First-principles data

| Compound | Symmetry | Case | Functional | Remark | Result |
|---|---|---|---|---|---|
| (000-1) face of 4H-SiC with one H on each top C atom, after adsorbing 3.1 HF units per nm² | - | lateral cell area of 0.98 nm² | rev-vdW-DF2//r2SCAN+rVV10 | a rebuilt layer, which a real surface needn't reach; on the hexagonally stacked one of this polytype's two terraces; r2SCAN+rVV10 missed its lab check on level shifts | E_vac(modified) − E_vac(unmodified), each relative to the potential deep in the slab 0.82 eV |
| zinc-blende GaAs | F-43m, cubic | gallium-on-arsenic antisite adjacent to silicon replacing arsenic, charge -1, Cs symmetry, atom: the defect's Si, with 4 Ga as neighbours | r2SCAN | the structure may be metastable in r2SCAN; a nearby empty level may soften the modes too much | largest eigenvalue of the on-site force-constant matrix (all other atoms held fixed) 12.8 eV/Å²; self-force constant along the middle principal axis with the rest of the lattice frozen 11.8 eV/Å²; self-force constant along the softest principal axis with the rest of the lattice frozen 8.87 eV/Å² |
| unsupported (001) nanosheet comprising 6 cationic layers of t-HfO2 (P42/nmc) | - | 2 O removed from each face of the 25 Å² slab cell with 2 F added for each one, indexed using cell edges of 3.6, 3.6 and 5.2 Å | r2SCAN on r2SCAN+rVV10 geometries | not checked against measurements; the bare film is only metastable; it may have no barrier to the lower form; only metastable | energy of the exchange reaction between the bare film and HF, evolving H2O, per O replaced by 2 F (negative if exothermic) -1.964 eV |
| m-ZrO2 | - | fluorine replacing oxygen adjacent to yttrium replacing zirconium, ground-state structure at each charge state q | r2SCAN | not checked against measurements | defect relaxation volume for q = 0 6.4 Å³; dE_f/dε for biaxial strain in the (001) plane, tension positive, q = 0 -92 meV/%; formation energy change per unit tensile strain under [100] uniaxial stress, defect charge 0 -40 meV/% |
| originally adsorbate-free Ge(100) with buckled dimer rows in p(2×2) order, with 3.1 S nm⁻² added by adsorption | - | reaction 1/2 S2(g) → S(surface), lateral cell area of 1.28 nm² | HSE06//r2SCAN+rVV10 | r2SCAN+rVV10 missed its lab check on metals; a rebuilt layer, which a real surface needn't reach | ΔEr averaged over coverage from 0 to this value -1.60 eV; interval-averaged reaction energy (coverage from 1.6/nm² to the current coverage) -1.59 eV |
| diamond cubic Si | - | indium on a lattice site adjacent to sulfur on a lattice site, total magnetization (μB): 0 for q = +1, 1 for q = 0 | r2SCAN | such energies were too low in their lab check | vertical PL energy, conduction band electron captured by the defect at q = +1 0.12 eV; vertical absorption energy for exciting an electron from the defect at charge 0 to the conduction band 0.20 eV; Eem for hole capture at q = 0 (vertical, if radiative) 0.58 eV; vertical valence-band-to-defect transition energy, initial charge +1 0.66 eV |
| conversion of adsorbed CH3OH to adsorbed CH2OH plus adsorbed hydrogen on Ru(0001) covered beforehand by 1.3 DMBD per nm² | - | 1.59 nm² cell, dmbd: 2,3-dimethylbutadiene | rev-vdW-DF2 | this method missed its lab check on clean surfaces' barriers | forward activation barrier from the adsorbed reactant 0.68 eV; ETS − E(separately adsorbed products) 0.90 eV |
| rutile GeO2 | - | aluminum replacing germanium adjacent to gallium replacing germanium, ground-state structure at each charge state q | DD-r2SCAN | not checked against measurements | defect relaxation volume for q = 0 4.4 Å³ |
| H2SO4-promoted Si–N hydrolysis of the silicon nitride model cluster SiF3-NHSiH3 in water | - | associative mechanism, 3 additional explicit waters, preformed etchant complex at 1 mol/L | LC-ωPBE-D3(BJ)/SMD//B3LYP-D4 | this method missed its lab check | TS4 free energy referenced to the infinitely separated reactants (Si–O bond rupture and H transfer, 25 °C) 8.9 kJ mol⁻¹ |
| wurtzite AlN | - | osmium replacing aluminum, total magnetization (μB): 1 for q = +2, 0 for q = +1 | r2SCAN | the carrier changes its orbital on the way; such barriers missed their lab check, and real ones can be far lower | activation barrier for capture of a hole at charge +1, Marcus model 0.04 eV |
| fluorinated hexagonal (wurtzite) ZnO(10-10) with a surface F density of 11.9 nm⁻² | - | C atom (bonded to 3 F and C; one of 2 alike) of intact adsorbed hexafluoroacetylacetone (enol), θ = 0.75 nm⁻² | HSE06 ΔSCF on r2SCAN+rVV10 geometries | its lab check passed, but had no case like this; the surface is metastable, as it has a lower form; at best metastable, as a reacted form is lower; a bond of the surface opens | C 1s BE (vs. E_vac of the adsorbate-free surface, one-point calibration to experiment) 299.40 eV |
| monoclinic (P21/c) ZrO2 with Sc on 12.5% of the cation sites and Mo on 6.25% of the cation sites | - | stress-free, one quasi-random Zr26Sc4Mo2O64 cell | LDA | not checked against measurements | tr(ε∞)/3 5.57 |